MS1 gives chlorine at the iodine position in ZrIBr2 (space group Amm2) (site fraction 1/8) (remark: doubtful: it includes the strain energy of another functional's geometry) a substitution energy E_sub of -1.0 eV.

HISS gives the (1 0 0) ordered Cd0.5Hg0.5S surface (space group P-4m2) (10.4 Å slab) a computed smallest valence-to-conduction band gap at the same k-point of 2.183 eV.